## trigonal Ti3Ta3Al2C4 (space group P3m1)
vdW-DF-C09 results
remark: doubtful: it includes the strain energy of another functional's geometry
formation energy: -0.8 eV/atom

## AlB2-type YB2 (space group P6/mmm)
PET-MAD-S 1.6 (machine-learned potential) results
formation energy: -0.7 eV/atom